First-principles data

With DFT-r2SCAN, we obtain for B_i in monoclinic HfO2 (spin-polarized, total moment 1 μB at charge state +2 and 0 μB at charge state +1, not the lowest-energy structure but a metastable one at charge state +1) (remark: one charge is never the lowest (negative U)) a ΔQ in the one-dimensional configuration coordinate diagram (+2/+1) of 3.11 amu^½ Å and a maximum atomic displacement between charge states +2 and +1 of 0.20 Å.